formula & space group & functional & L* & CIELAB a* (+ red, − green) & colour coordinate b* & chroma C* \\
\hline
Cu1 Sb1 Te1 & P2$_1$3 & r2SCAN & 82 & -2 & -4 & 4 \\
B2 Ba1 Rh2 & Fddd & r2SCAN & 75 & -1 & 1 & 2 \\